DFT results

| Formula | Symmetry | Case | Theory | Remark | Result |
|---|---|---|---|---|---|
| InGaZnO4 in the amorphous phase | - | nearest metal to an H on metal at an O vacancy holding two H (charge +2) | r²SCAN | such values missed their lab check; a learned potential made the glass; some sites include a lasting rearrangement of the glass | average magnitude of C_Q(⁶⁷Zn) over 5 such Zn sites 18.7 MHz; minimum absolute nuclear quadrupole coupling constant C_Q of zinc-67 among 5 sites where that atom is zinc 12.5 MHz; largest absolute ⁶⁷Zn quadrupole coupling constant C_Q among 5 sites occupied by Zn 26.0 MHz; standard deviation (1σ) of the magnitude of the ⁶⁷Zn quadrupolar coupling constant C_Q over 5 Zn sites 4.9 MHz; absolute ⁷¹Ga C_Q (mean of 6 sites where that metal is Ga) 15.2 MHz; minimum absolute ⁷¹Ga quadrupolar coupling constant C_Q among 6 sites where that atom is Ga 8.9 MHz |
| amorphous In-Ga oxide (In:Ga = 3:1) | - | O atom (bonded to 3 In; to 3 In and 1 Ga without the defect; 3.00 Å from the defect) at interstitial H (charge -1; as a hydroxyl; nearest metals In at 2.6 Å, In at 2.6 Å, In at 2.6 Å, In at 2.8 Å and In at 3.1 Å) | HSE06 on r2SCAN geometries | such values missed their lab check; a learned potential made the glass; it may ionize in a larger cell; metals trap two of the electrons, and in HSE06 such forms are almost never as stable as charge +1; includes a lasting rearrangement of the glass | NQCC C_Q for ¹⁷O 3.40 MHz |
| TiN(111), with a full layer of O in the places of the next N, and H on one O in three | - | reaction O-H* + MoF6 → O-MoF5* + HF, 0.93 nm² cell | r2SCAN+rVV10 | - | H–F separation at the saddle point for the bond that forms 1.45 angstrom; Mo–O separation at the saddle point for the bond that forms 2.40 angstrom; dTS(O–H) of the bond cleaved in the reaction 1.02 angstrom; dTS(Mo–F) of the bond cleaved in the reaction 1.98 angstrom; lower bound on the imaginary frequency along the reaction coordinate at the transition state 71 1/cm; zero-point vibrational energy (ZPVE) correction to the transition-state energy vs separated reactants -0.05 eV |
| bare Ru(0001) versus methylated amorphous SiO2 (a model of SiOCH), with 2.8 Si-CH3 and 1.4 OH per nm² | - | initial uptake of (1,3-cyclohexadiene)(p-cymene)ruthenium after the inhibitor acetic acid (100 Pa; a full layer wherever it stays), precursor at 10 Pa | transition-state theory on optB88-vdW//r2SCAN+rVV10 (no better than guessing on published processes) | r2SCAN+rVV10 missed its lab check on sticking probabilities; first steps on ideal surfaces, not a film's selectivity; one patch of a glass that a learned potential made; the slab may have a lower form; this approach missed its lab check on selectivity; uptake on Ru(0001) is rough; uptake on SiOCH is rough | log10[uptake rate on Ru(0001) / uptake rate on SiOCH] at 150 °C -17.8; log10[uptake rate on Ru(0001) / uptake rate on SiOCH] at 250 °C -13.5 |
| gas-phase reaction Si(CH3)2(N(CH3)2)2 + Si(NH2)4 → Si(CH3)2(N(CH3)2)(NHSi(NH2)3) + HN(CH3)2 | - | second reactant: a molecular model of an amino group; surface modeled: silicon nitride | ωB97X-D3(BJ) | - | distance between the Si and N atoms of the reacting bond in the first reactant 1.73 angstrom; BO_Mayer(Si–N) of the reacting bond in reactant 1 1.09; Hirshfeld charge of Si in the first reactant 0.43 e; reacting H-N bond distance in reactant 2 1.01 angstrom; Mayer bond order in reactant 2 of the H–N bond involved in the reaction 0.95 |
| bare (0001) surface of α-Al2O3 | - | surface O atom (bonded to 2 Al, and to Si of the adsorbate; 0.2 Å above the adsorbate-free surface's top heavy atom) beside reacted SiMeCl3 (split into CH3Cl2Si (on Al and O) and Cl (on Al)), adsorbed at an areal density of 0.73/nm² | PBEsol ΔSCF on r2SCAN+rVV10 geometries | its lab check passed, but had no case like this; other products may be lower | O 1s XPS binding energy referred to the vacuum level of the surface before adsorption and calibrated to a single measured peak 537.36 eV; O 1s core-level shift with respect to the substrate line 1.90 eV |
| rocksalt tantalum monocarbide | Fm-3m, No. 225 | migration of the O interstitial, path: the lowest for long-range travel | RPBE | not checked against measurements | lowest eigenvalue of the saddle-point elastic dipole tensor relative to the orientation-averaged ground state (positive for lattice expansion) -2.8 eV; intermediate principal value of the saddle-point elastic dipole tensor relative to the orientation-averaged ground state (positive = expansive) -0.7 eV; largest principal value of the saddle-point elastic dipole tensor relative to the orientationally averaged ground-state dipole tensor (positive for lattice expansion) -0.7 eV |
| Hf(NMe2)4 adsorbed on bare β-Si3N4(0001) | - | not dissociated, surface concentration 0.67E14 cm-2 | rev-vdW-DF2//r2SCAN+rVV10 | not checked against measurements; partly dissociated, with a bond stretched by over 18%; the surface is metastable, as it has a lower form | energy of adsorption, negative when adsorption is favorable -7.84 eV |